Computed values

formula  space group  case  method  E_surf [J/m^2]
Ca₂Zn₂Bi₃(101̄) surface  No. 12  Zn termination above CaBi₂  r²SCAN+rVV10  0.6
double perovskite Ba2MnWO6  Fm-3m  (100) surface, ending in half a plane of Ba over O  r²SCAN+U  1.2